Formula  Symmetry  Theory  Result
orthorhombic AuCZr$_3$  Cmcm  r2SCAN  ratio of absorption cross-section to particle volume for a small sphere suspended in water at wavelengths of 400 to 700 nm 19 μm²/μm³; ratio of absorption cross-section to particle volume for a small sphere suspended in water at wavelengths of 700 to 1350 nm 5.1 μm²/μm³
Zr4RuBi2  I4/mcm  r2SCAN  volume 24.2 Å³ per atom